Computed values

Task: estimate the PBE result for the (111) surface of rhodium at 200 °C.
Answer: d-band centre (εd) -1.98 eV, lowest swap energy with the first subsurface layer 0.00 eV, energy change upon adsorption of CO -1.82 eV, atop CO C-O stretch 2029 cm-1 and θ(CO) 0.75 ML